crystal & space group & system & functional & kinetic energy distribution (KED) fraction for one carbon atom 1.25 Å from the defect's nitrogen & fractional contribution of the defect's nitrogen atom to the kinetic energy of the mode & displacement angle θ relative to ⟨100⟩ (defect N) [deg] \\
\hline
C & Fd-3m & interstitial N, charge +1, C2 but nearly C2v symmetry, local vibrational mode: the highest of 3, mainly a stretch of C-N & r²SCAN & 0.49 & 0.49 & 4 \\